K2PdBr2Cl4 (No. 139); r²SCAN+rVV10; electrons per atom (filled shells, K 3p) 6.0; band centre from the valence band top (filled shells, K 3p) -11.87 eV; electrons per atom (filled shells, Pd 4d) 8.3; band centre from the valence band top (filled shells, Pd 4d) -3.66 eV; electrons per atom (filled shells, Br 4p) 5.4; band centre from the valence band top (filled shells, Br 4p) -1.42 eV